DFT results

At the r2SCAN+rVV10 level, the reaction [C4H7O]* + Mo(cht)(CO)3 → [C4H7O]Mo(cht)(CO)2* + CO (Mo(cht)(CO)3 = tricarbonyl(cycloheptatriene)molybdenum) at a full inhibitor layer of butanal (bound by butanal → C4H7O* + ½ H2; 4.0 per nm²), less one molecule per cell, on pristine W(110) (slab cell with a surface area of 1.48 nm²) (remark: a spectator ligand has slipped on or left its metal; an unconfirmed saddle) shows a Bader charge of the reacting O atom at the transition state of -1.16 e, a Bader charge of the reacting Mo atom at the transition state of 1.38 e and a Bader charge of the reacting C atom at the transition state of 1.13 e.
At the r2SCAN+rVV10 level, the reaction MoCl5 → MoCl4* + Cl* at a full inhibitor layer of (dimethylamino)trimethylsilane (bound by SiMe3(NMe2) → SiC5H14N* + ½ H2; 2.0 per nm²) on pristine Cu(100) (slab cell with a surface area of 1.01 nm²) (remark: not checked against measurements; an unconfirmed saddle) shows a transition-state energy (relative to the separated reactants) of -2.23 eV and a shift of the transition-state energy by the inhibitor (inhibited less uninhibited surface, each at its best site) of 1.97 eV.
At the r2SCAN+rVV10 level, the reaction Si-H* + MoOCl4 → Si-Cl* + MoHOCl3 on Si(100)-2×1 fully covered by H–Si–Si–NH2 dimers with the same orientation along the row (slab cell with a surface area of 1.18 nm²) (remark: this method missed its lab check on barriers) shows a transition-state energy (relative to the separated reactants) of -0.56 eV.
According to transition-state theory on HSE06-D3(BJ)//r2SCAN+rVV10, the reaction MoCl5 → MoCl4* + Cl* at a full inhibitor layer of 1,2-ethanedithiol (bound by ethanedithiol + OH* → C2H5S2* + H2O; 2.7 per nm²) on amorphous Al2O3 with 7.2 OH per nm² (1.11 nm² cell, gas at 10 Pa) (remark: not checked against measurements; from a constrained structure, not a true saddle; its electronic state is in doubt; one patch of a glass that a learned potential made; the slab has a lower form; with estimated vibrations) has a log10 of the rate constant of the reaction from the adsorbed state in s⁻¹ (400 °C) of 1.9.
At the rev-vdW-DF2//r2SCAN+rVV10 level, the reaction Mo(CO)6 → Mo(CO)5* + CO* at a full inhibitor layer of CF3COOH (bound by CF3COOH → C2O2F3* + ½ H2; 5.6 per nm²) on bare TiN(100) (1.78 nm² cell) (remark: not checked against measurements; a surface atom is drawn up, over an unknown barrier; from a constrained structure, not a true saddle) shows a transition-state energy (relative to the separated reactants) of 4.76 eV, an activation barrier (from the adsorbed state) of 5.01 eV and a shift of the transition-state energy by the inhibitor (inhibited less uninhibited surface, each at its best site) of 5.33 eV.
According to transition-state theory on optB88-vdW//r2SCAN+rVV10, the reaction HfCl4 → HfCl3* + Cl* at a full inhibitor layer of butanethiol (bound by BuSH → C4H9S* + H*; 3.6 per nm²) on bare CoSi2(111) with the surface stacking sequence Si/Co/Si (supercell area 1.10 nm², p_gas = 10 Pa) (remark: not checked against measurements; an unconfirmed saddle; the product can fall back, so it assumes a further step that takes 1 s; with estimated vibrations) has a log10 of the net rate per site in s⁻¹, ignoring competing reactions (150 °C) of -13.4, a log10 of the net rate per site in s⁻¹, ignoring competing reactions (250 °C) of -13.3 and a log10 of the net rate per site in s⁻¹, ignoring competing reactions (350 °C) of -13.3.
According to transition-state theory on r2SCAN+rVV10, the reaction Ru(acac)2(CO)2 → C12H13O6Ru* + H* (by C-H scission; Ru(acac)2(CO)2 = bis(acetylacetonato)dicarbonylruthenium) on pristine Co(0001) (supercell area 1.47 nm², p_gas = 10 Pa) (remark: this method missed its lab check on sticking probabilities; a higher saddle may lie on the way; an unconfirmed saddle; crowded by its periodic images; from a constrained structure, not a true saddle; the adsorbed molecule has a nearly broken bond) has a Arrhenius activation energy of the reaction from the adsorbed state (250 °C) of 0.21 eV, a log10 of the prefactor of the reaction from the adsorbed state in s⁻¹ (250 °C) of 13.0 and a log10 of the rate constant of the reaction from the adsorbed state in s⁻¹ (250 °C) of 11.0.
At the r2SCAN+rVV10 level, bis(ethylcyclopentadienyl)ruthenium adsorbed on a full inhibitor layer of aniline (bound by aniline → C6H6N* + H*; 1.7 per nm²) on clean amorphous HfO2 (slab cell with a surface area of 1.19 nm²) (remark: not checked against measurements; crowded by its periodic images; one patch of a glass that a learned potential made) shows a molecular adsorption energy (negative if bound) of -1.03 eV.
At the transition-state theory on HSE06-D3(BJ)//r2SCAN+rVV10 level, the reaction Ru(chd)(cymene·H)* + H2 → RuH(chd)* + cymene·H2 (with further changes of bonds) on amorphous WO3 with 4.1 OH per nm² (a model of tungsten's native oxide), carrying the product of O-H* + Ru(cymene)(chd) → O-Ru(chd)(cymene·H)* (1.46 nm² cell, gas at 10 Pa) (remark: not checked against measurements; a lower path may exist; one patch of a glass that a learned potential made) shows a Arrhenius activation energy of the reaction from the adsorbed state (250 °C) of 1.04 eV, a log10 of the rate constant of the reaction from the adsorbed state in s⁻¹ (250 °C) of 1.2 and a log10 of the reaction probability per collision (250 °C) of -10.9.
According to transition-state theory on r2SCAN+rVV10, the reaction [C7H5O2]* + MoO2Cl2 → Cl* + [C7H5O2]MoO2Cl at a full inhibitor layer of benzoic acid (bound by PhCOOH + NH2* → C7H5O2* + NH3; 4.3 per nm²), less one molecule per cell, on non-crystalline Si3N4 with 4.3 surface NH2 and 4.3 surface NH per square nanometer (supercell area 1.16 nm², p_gas = 10 Pa) (remark: not checked against measurements; an unconfirmed saddle; its edge-sharing tetrahedra may be unusually reactive; one patch of a glass that a learned potential made; the slab has a lower form; with estimated vibrations) has a log10 of the net rate per site in s⁻¹, ignoring competing reactions (250 °C) of -13.7, a log10 of the net rate per site in s⁻¹, ignoring competing reactions (400 °C) of -10.8 and a log10 of the net rate per site in s⁻¹, ignoring competing reactions (550 °C) of -8.9.
According to r2SCAN+rVV10, the reaction SiMe3(NMe2) → C5H14NSi* + H* (by C-H scission, on the surface's metal atoms; SiMe3(NMe2) = (dimethylamino)trimethylsilane) on bare β-Mo2N(001) (slab cell with a surface area of 1.44 nm²) (remark: not checked against measurements; r2SCAN+rVV10's magnetism here may be an artefact; the slab has a lower form) has a reaction energy (from the separated reactants to the adsorbed products) of -2.07 eV.
At the r2SCAN+rVV10 level, the reaction MoF6 → MoF4* + F* + F* at a full inhibitor layer of 3-hexyne (bound by hexyne → C6H9* + ½ H2; 3.3 per nm²) on pristine Mo(110) (slab cell with a surface area of 1.54 nm²) (remark: not checked against measurements; the inhibitors move aside, over an unknown barrier; the top is only an upper limit; the top may be a constrained point on the way into the layer) shows a transition-state energy (relative to the separated reactants) of -0.90 eV.
According to r2SCAN+rVV10, the reaction SiMe3(NMe2) → C5H14NSi* + H* (by C-H scission, on the surface's metal atoms; SiMe3(NMe2) = (dimethylamino)trimethylsilane) on bare cubic-phase TaN(100) with a distortion (slab cell with a surface area of 1.54 nm²) (remark: not checked against measurements; a structure isn't fully relaxed; the ideal slab's distortion is peculiar to this cell) has a reaction energy (from the separated reactants to the adsorbed products) of -2.70 eV.
At the transition-state theory on optB88-vdW//r2SCAN+rVV10 level, dicobalt hexacarbonyl tert-butylacetylene adsorbed on a full inhibitor layer of aniline (bound by aniline → C6H6N* + ½ H2; 1.9 per nm²), less one molecule per cell, on pristine Ru(0001) (supercell area 1.57 nm², p_gas = 10 Pa) (remark: not checked against measurements; with estimated vibrations) shows a log10 of the equilibrium fractional coverage by the intact molecule, ignoring reactions (250 °C) of 0.0.
At the rev-vdW-DF2//r2SCAN+rVV10 level, the reaction O-[C3H9Si]* + Ru(EtCp)2 → O-Ru(EtCp)* + [C3H9Si]EtCp (Ru(EtCp)2 = bis(ethylcyclopentadienyl)ruthenium) at a full inhibitor layer of (dimethylamino)trimethylsilane (bound by SiMe3(NMe2) + H* → SiC3H9* + C2H7N; 2.7 per nm²), less one molecule per cell, on a-MoO3 with 4.1 OH/nm² (Mo native oxide model) (slab cell with a surface area of 1.46 nm²) (remark: not checked against measurements; a lower path may exist; a structure isn't fully relaxed; from a constrained structure, not a true saddle; its electronic state is in doubt; one patch of a glass that a learned potential made) shows a transition-state energy (relative to the separated reactants) of 4.64 eV and an activation barrier (from the adsorbed state) of 5.71 eV.
At the r2SCAN+rVV10 level, the reaction Si-H* + GeCl4 → Si-Cl* + GeHCl3 on Si0.5Ge0.5(100)-(2×1), with one H on each dimer atom (1.22 nm² cell) (remark: one random arrangement of the alloy) shows a length of the new Si-Cl bond in the product of 2.08 Å.